HSE06 (partly with r2SCAN force constants) + T-matrix and Boltzmann transport run on zinc blende SiC, point defect Ca_Si, defect charge +1, spin moment 3 μ_B, concentration 1·10²⁰ cm⁻³, neglecting scattering by free electrons and holes (remark: the same calculation in r2SCAN missed its lab check on dopants that give free carriers; leaves out scattering by the defect's spin or reorientation; from a small supercell, whose images affect the defect strongly) finished: average phonon-defect scattering rate at 2 THz due to the mass difference only = 0.012 ns⁻¹, average phonon-defect scattering rate at 3 THz due to the mass difference only = 0.071 ns⁻¹, average phonon-defect scattering rate at 4 THz due to the mass difference only = 0.27 ns⁻¹, average phonon-defect scattering rate at 6 THz due to the mass difference only = 2.3 ns⁻¹, average phonon-defect scattering rate at 8 THz due to the mass difference only = 17 ns⁻¹, average phonon-defect scattering rate at 12 THz due to the mass difference only = 20 ns⁻¹